{"compound": "KLu5Se8", "space_group": "C2/m, #12", "method": "HSE06", "calculated minimum direct band gap [eV]": 2.53, "calculated Eg (with SOC) [eV]": 2.21, "calculated spin-orbit-corrected direct band-gap energy [eV]": 2.42}
{"compound": "CeAc2UO8", "space_group": "P2/m, #10", "method": "HSE06", "calculated minimum direct band gap [eV]": 3.33, "calculated Eg (with SOC) [eV]": 2.96, "calculated spin-orbit-corrected direct band-gap energy [eV]": 3.14}
{"compound": "Cs2CeI4Br2", "space_group": "C2/m, #12", "method": "HSE06", "calculated minimum direct band gap [eV]": 1.98, "calculated Eg (with SOC) [eV]": 1.60, "calculated spin-orbit-corrected direct band-gap energy [eV]": 1.78}
{"compound": "potassium sulfide (K2S)", "space_group": "Fm-3m, #225", "method": "r2SCAN+rVV10", "calculated minimum direct band gap [eV]": 2.91}
{"compound": "Na2BaCuV2O8", "space_group": "C2/c, #15", "method": "HSE06", "calculated minimum direct band gap [eV]": 3.92}
{"compound": "FeRh2Se4", "space_group": "C2/m, #12", "method": "GW (G0W0 from HSE06)", "calculated minimum direct band gap [eV]": 0.99, "calculated Eg (with SOC) [eV]": 0.79, "quasiparticle weight at the valence band maximum": 0.77, "QP weight at the CBM": 0.75}
{"compound": "NH4FeMo2O8", "space_group": "Pnma, #62", "method": "r2SCAN+U", "calculated minimum direct band gap [eV]": 2.85}
{"compound": "Ba3Fe2ScO8", "space_group": "P2/c", "method": "HSE06", "calculated minimum direct band gap [eV]": 0.15}
{"compound": "C22H18CdN8O8", "space_group": "P-1, #2", "method": "HSE06", "calculated minimum direct band gap [eV]": 3.77, "calculated Eg (with SOC) [eV]": 3.76}
{"compound": "NpI4", "space_group": "C2/c, #15", "method": "HSE06", "calculated minimum direct band gap [eV]": 1.55}
{"compound": "C14H13CuN2O6P", "space_group": "P-1", "method": "r2SCAN+rVV10", "calculated minimum direct band gap [eV]": 1.86}
{"compound": "cesium nonachlorodithallate(III) (Cs3Tl2Cl9)", "space_group": "R-3c, #167", "method": "HSE06", "calculated minimum direct band gap [eV]": 3.40, "calculated Eg (with SOC) [eV]": 3.38, "calculated spin-orbit-corrected direct band-gap energy [eV]": 3.38}
{"compound": "C13H16S5", "space_group": "P21, #4", "method": "HSE06", "calculated minimum direct band gap [eV]": 2.85, "calculated Eg (with SOC) [eV]": 2.83}
{"compound": "Ag2HgSiSe2S2", "space_group": "C2, #5", "method": "GW (G0W0 from r2SCAN)", "calculated minimum direct band gap [eV]": 1.48, "quasiparticle weight at the valence band maximum": 0.75, "QP weight at the CBM": 0.78, "calculated Eg (with SOC) [eV]": 1.31, "calculated spin-orbit-corrected direct band-gap energy [eV]": 1.44}
{"compound": "C14H17BF2N4", "space_group": "P-1, #2", "method": "r2SCAN+rVV10", "calculated minimum direct band gap [eV]": 1.03}
{"compound": "FeN2F2", "space_group": "C2/m", "method": "r2SCAN+rVV10", "calculated minimum direct band gap [eV]": 1.35}
{"compound": "BaSrFe4O8", "space_group": "P-31m, #162", "method": "HSE06", "calculated minimum direct band gap [eV]": 4.74}
{"compound": "CaTi4O8", "space_group": "P-1, #2", "method": "HSE06", "calculated minimum direct band gap [eV]": 1.70}
{"compound": "K2InNpCl6", "space_group": "C2/m, #12", "method": "r2SCAN+rVV10", "calculated minimum direct band gap [eV]": 1.86, "calculated Eg (with SOC) [eV]": 1.71}
{"compound": "Cs2LiCr3F12", "space_group": "R-3m, #166", "method": "HSE06", "calculated minimum direct band gap [eV]": 4.84}
{"compound": "potassium hexafluororuthenate(V) (KRuF6)", "space_group": "R-3m, #166", "method": "HSE06", "calculated minimum direct band gap [eV]": 3.90}
{"compound": "ZnSi23", "space_group": "Pm-3n, #223", "method": "HSE06", "calculated minimum direct band gap [eV]": 1.18, "calculated Eg (with SOC) [eV]": 1.14}
{"compound": "Ac2CdN2Br2", "space_group": "C2/m, #12", "method": "HSE06", "calculated minimum direct band gap [eV]": 3.74, "calculated Eg (with SOC) [eV]": 3.43, "calculated spin-orbit-corrected direct band-gap energy [eV]": 3.70}
{"compound": "K2Fe(SO4)2·2H2O", "space_group": "P-1, #2", "method": "HSE06", "calculated minimum direct band gap [eV]": 4.35}